Computed values

| formula | symmetry | method | result |
|---|---|---|---|
| C18H34N4O10U | P-1 | r2SCAN+rVV10 | energy above hull 236 meV/atom; cohesive energy 4.49 eV/atom; density 1.98 g/cm³; formation energy with spin-orbit coupling -0.433 eV/atom |
| BaAg2In | P63/mmc | r2SCAN | volume 29 Å³ per atom |
| Na3UCl7 | P1 | r2SCAN+U | nearest neighbours (U–Cl) 2.64 Å; nearest neighbours (Na–Cl) 2.73 Å |
| Ba2PbIrO6 | C2/m | r2SCAN | electron density of states mass 0.85 m_e; effective density of conduction states at 300 K 2e+19 per cm³; distance to the next conduction band of its spin 0.15 eV; hole mass 0.43 m_e; hole density of states mass 0.58 m_e; effective density of valence states at 300 K 1.1e+19 per cm³ |
| Sc3AsPO | P21/m | r2SCAN | computed band gap 0.0 eV |
| Co2FeO4 | Imma | r2SCAN+U | shear modulus 74.5 GPa; Young's modulus 197 GPa; Poisson ratio 0.32; density 5.57 g/cm³; hydrostatic bulk modulus 186 GPa; universal anisotropy index 0.58 |
| Sm3Cu4Ge4 | Immm | r2SCAN | wavelength (dip in reflectance) 580 nm; reflectance (dip in reflectance) 44 % |
| Al2CO | Pna21 | r2SCAN shifted to the HSE06 gap | onset of direct absorption at 1 per μm 4.50 eV; computed onset above band gap 0.57 eV; onset of direct absorption at 10 per μm 4.81 eV; direct absorption at 589 nm 0.00 per μm; efficiency of an ideal solar cell 0.5 μm thick by direct absorption 0.0 % |
| B2 HfCo | - | r2SCAN | states at the Fermi level per eV per atom of its element (Hf 5d) 0.47; states at the Fermi level per eV per atom of its element (Co 3d) 0.14 |
| CaWON2 | P1 | r2SCAN | cohesive energy with spin-orbit coupling 5.93 eV/atom |
| SrSc2Mg9 | R-3m | r2SCAN | plasma frequency 3.52 eV; rms Fermi velocity 4.01 ×10⁵ m/s; resistivity times mean free path 17.5 ×10⁻¹⁶ Ω m²; spin polarisation of current -23 % |
| Pd7PtCu4 | P-1 | r2SCAN | states at Fermi level with spin-orbit coupling 1.05 per eV per atom |
| K3IBrCl | P21/m | r2SCAN+SOC | valence spin splitting 0.00 meV; valence spin splitting coefficient α 0.00 eV Å; conduction spin splitting 0.00 meV; conduction spin splitting coefficient α 0.00 eV Å |
| Zn5Ga | Cmmm | r2SCAN | resistivity times mean free path along worst axis 6.83 ×10⁻¹⁶ Ω m² |
| Ir2CuSi | Fm-3m | r2SCAN | computed band gap 0.0 eV |
| Sr2Ag4Zn3Al | P-4m2 | r2SCAN | unscreened plasma energy of free electrons 5.08 eV; least unscreened plasma energy over polarisations 4.21 eV; lowest plasmon 8.92 eV; plasmonic quality −ε1/ε2 at 633 nm 1.7; sunlight absorbed by an opaque piece 21 %; daylight through a 10 nm film 36 % |